Simulation summary

crystal, system, method, remark, log10 of the desorption rate constant in s⁻¹ (200 °C), log10 of the desorption rate constant in s⁻¹ (300 °C), log10 of the desorption rate constant in s⁻¹ (400 °C)
CH2CHCHCH2/C54-TiSi2(111) (Si-terminated), -, detailed balance with unit sticking on optB88-vdW//rev-vdW-DF2, the same calculation in rev-vdW-DF2 missed its lab check on binding energies, 5.7, 7.8, 9.3
CO_ads on nickel (111), -, detailed balance with unit sticking on rev-vdW-DF2, this method missed its lab check on binding energies, -4.7, -1.1, 1.4
SiHF3 adsorbed on Ru(0001), -, detailed balance with unit sticking on r2SCAN+rVV10//rev-vdW-DF2, the same calculation in rev-vdW-DF2 missed its lab check on binding energies, 12.0, 12.4, 12.7
Cl adatom on Rh(211), -, detailed balance with unit sticking on rev-vdW-DF2, this method missed its lab check on binding energies, -26.7, -19.5, -14.5
HN(CH3)2 on the mixed aluminum/rhodium-terminated RhAl (110) surface, -, detailed balance with unit sticking on r2SCAN+rVV10//rev-vdW-DF2, the same calculation in rev-vdW-DF2 missed its lab check on binding energies, 4.9, 6.9, 8.3
Al(CH3)Cl2 adsorbed on Al-terminated Al3Ti(110), -, detailed balance with unit sticking on r2SCAN+rVV10//rev-vdW-DF2, the same calculation in rev-vdW-DF2 missed its lab check on binding energies, -2.3, 1.0, 3.3
WCl3_ads on tungsten (110), -, detailed balance with unit sticking on rev-vdW-DF2, "this method missed its lab check on binding energies; some starts fell apart, so it may be short-lived", -42.2, -31.7, -24.3
MeCpH adsorbed on Ir(211), MeCpH: 1-methylcyclopentadiene, detailed balance with unit sticking on optB88-vdW//rev-vdW-DF2, the same calculation in rev-vdW-DF2 missed its lab check on binding energies, -15.5, -9.6, -5.4
cyclopentadiene adsorbed on Al/Ir-terminated IrAl(110), -, detailed balance with unit sticking on RPBE//rev-vdW-DF2, the same calculation in rev-vdW-DF2 missed its lab check on binding energies, 10.4, 11.8, 12.7
HCl_ads on cobalt (0001), -, detailed balance with unit sticking on rev-vdW-DF2, this method missed its lab check on binding energies, 11.6, 11.9, 12.1
SiCl(CH3)3_ads on molybdenum (110), -, detailed balance with unit sticking on rev-vdW-DF2, this method missed its lab check on binding energies, 9.2, 10.3, 11.0
MoF5 on tetragonal MoSi2(112) with Si termination, -, detailed balance with unit sticking on optB88-vdW//rev-vdW-DF2, the same calculation in rev-vdW-DF2 missed its lab check on binding energies, -11.5, -6.4, -2.8
Al(N(CH3)2)Br2 adsorbed on the aluminum-terminated (110) surface of γ-phase TiAl, -, detailed balance with unit sticking on optB88-vdW//rev-vdW-DF2, the same calculation in rev-vdW-DF2 missed its lab check on binding energies, -7.8, -3.3, -0.1
HCHO adsorbed on Si-terminated tetragonal WSi2(112), -, detailed balance with unit sticking on rev-vdW-DF2, this method missed its lab check on binding energies, -1.6, 1.7, 4.0
CF2O_ads on copper (111), -, detailed balance with unit sticking on optB88-vdW//rev-vdW-DF2, the same calculation in rev-vdW-DF2 missed its lab check on binding energies, 12.9, 13.1, 13.3
SiHF3* on Si-terminated PtSi(011) (setting with b < a < c), -, detailed balance with unit sticking on rev-vdW-DF2, this method missed its lab check on binding energies, 13.3, 13.5, 13.6
tmeda adsorbed on Ni-terminated δ-Ni2Si(100) (axes b < a < c), tmeda: tetramethylethylenediamine, detailed balance with unit sticking on r2SCAN+rVV10//rev-vdW-DF2, the same calculation in rev-vdW-DF2 missed its lab check on binding energies, -9.2, -4.2, -0.8
O2 adsorbed on Co/Si-terminated CoSi2(110), -, detailed balance with unit sticking on r2SCAN+rVV10//rev-vdW-DF2, the same calculation in rev-vdW-DF2 missed its lab check on binding energies, -16.3, -10.7, -6.7
Hacac adsorbed on Al-terminated θ-CuAl2(001), Hacac: acetylacetone (enol), detailed balance with unit sticking on r2SCAN+rVV10//rev-vdW-DF2, the same calculation in rev-vdW-DF2 missed its lab check on binding energies, -2.4, 1.4, 4.0
SiI3CH2CHCH2 on the mixed cobalt/silicon-terminated CoSi (100) surface, -, detailed balance with unit sticking on r2SCAN+rVV10//rev-vdW-DF2, the same calculation in rev-vdW-DF2 missed its lab check on binding energies; the slab's lower magnetic state isn't used, -7.8, -3.0, 0.3
cyclic surface species cyclo[CH2CH2CH2CHCH] on the mixed silicon/titanium-terminated Ti5Si3(0001) face, -, detailed balance with unit sticking on optB88-vdW//rev-vdW-DF2, the same calculation in rev-vdW-DF2 missed its lab check on binding energies; the program warned about an electronic state, -2.5, 1.0, 3.5
"adsorbed SiI3OC(CH3)(CHC(CH3)(O)) on IrSi(011) (Si termination, lattice parameters b < a < c)", -, detailed balance with unit sticking on rev-vdW-DF2, "this method missed its lab check on binding energies; a lower, chelated state may have been missed", -6.6, -2.0, 1.2
(CH3)3CNH2 adsorbed on Mo/N-terminated β-Mo2N(001), -, detailed balance with unit sticking on r2SCAN+rVV10//rev-vdW-DF2, the same calculation in rev-vdW-DF2 missed its lab check on binding energies, -0.5, 2.5, 4.7
cyclic surface species cyclo[C(CH2CH3)(SiH3)CHCHCHCH] on the mixed nickel/silicon-terminated NiSi(111) face, -, detailed balance with unit sticking on optB88-vdW//rev-vdW-DF2, "the same calculation in rev-vdW-DF2 missed its lab check on binding energies; some starts fell apart, so it may be short-lived", 1.7, 4.8, 7.0